DFT results

Q: What does r2SCAN meta-GGA give for Ni3In2Bi2(110) (space group C2/m, no. 12) (11.9 Å thick)?
A: The electron work function is 4.3 eV.

Q: What does GGA-PBE give for AlIn2GaP3As (space group Cm)?
A: The cell volume per atom is 24 Å^3/atom.

Task: estimate the GGA-PBEsol result for the (001) surface of rock-salt InP (space group Fm-3m) (16.4 Å film).
Answer: average DOS within approximately ±0.2 eV of the Fermi level 0.577 states/eV per atom

Q: What does PBE+D3(BJ) give for α-titanous chloride?
A: The unit-cell edge length a is 5.955 Å and the cell length c is 17.61 Å.
When it is measured, a = 6.122, c = 17.5 Å (α, hexagonal axes of rhombohedral cell).

Q: What does DFT-LDA give for VSi3C4 (space group P3m1, no. 156)?
A: The average DOS within approximately ±0.4 eV of the Fermi level is 0.287 states/eV per atom, the spin polarization near EF is 33.32 % and the maximum atom-resolved spin moment is 0.796 μB.

Task: estimate the GGA-PBE result for HfWO4(100) (space group Cmmm, no. 65) (10.2 Å thick).
Answer: average nearest-neighbor distance 1.978 Å, slab thickness between the outermost nuclei 9.556 Å and closest atom–atom distance 1.889 Å

Q: What does GGA-PBE give for the (010) surface of Si2P2S (space group Cmc21) (12.5 Å film)?
A: The ionisation energy is 5.5 eV.

Task: estimate the PBE+D3(BJ) result for a 2D sheet of InGaSe2 (space group R3m, no. 160) (N = 3 layers) (remark: doubtful).
Answer: ionisation energy 5.6 eV

Task: estimate the GGA-PBE result for scheelite-type calcium molybdenum oxide(001) (8.7 Å thick).
Answer: ionisation energy 7.5 eV

Task: estimate the GGA-PBEsol result for a P-for-Ge substitution (next to 1 Pb and 3 Si) in PbSiGe2 (space group R3m, no. 160) (1 in every 14 substituted) (remark: doubtful: it includes the strain energy of another functional's geometry).
Answer: substitutional energy 0.6 eV

Task: estimate the MACE-MPA-0 (machine-learned potential) result for In substituting for Si (site 2 of 2) in Y2Si2O7 (space group P21/m) (1 in 8).
Answer: substitutional energy 6.4 eV

Task: estimate the revPBE result for a slab cut parallel to the (0001) plane of tantalum disilicide (about 9 Å thick, with arsenic in place of the outermost silicon).
Answer: calculated band-gap energy 0.0 eV

Task: estimate the r2SCAN meta-GGA result for LiMgH3(11-20) (space group R3c, no. 161) (7.4 Å thick).
Answer: calculated minimum vertical band gap 3.842 eV

Q: What does RPBE give for a neutral missing P atom (next to 2 Al and 2 Ga) in Ga4AlP5 (space group Imm2, no. 44) (30-site supercell) (remark: doubtful: the moment doesn't fit the electron count, so bands are partly filled on this k-mesh)?
A: The net magnetic moment of the simulation cell (spin only) is 0.555 μB and the maximum atom-resolved spin moment is 0.044 μB.

Task: estimate the SCAN result for the (110) surface of GeSi3 (space group Pmma) (6.9 Å film, hydrogen-capped).
Answer: ionisation energy 5.6 eV

Q: What does HSE06@PBE give for a 2D sheet of Ga2SeS (space group P-3m1, no. 164) (1 monolayer)?
A: The calculated band-gap energy is 3.1 eV.